Simulation summary

Task: estimate the PBEsol ΔSCF on r2SCAN+rVV10 geometries result for a P atom (bonded to 3 O and C) of intact adsorbed BuPO3H2 on ZrO2(-111) (monoclinic, hydroxylated, bridging OH at 4.5 nm⁻²) (adsorbed at an areal density of 0.75/nm²) (remark: not checked against measurements; at best metastable, as a reacted form is lower).
Answer: core-level P 2p3/2 binding-energy shift (relative to P bonded to 3 O and C in gaseous BuPO3H2) -1.09 eV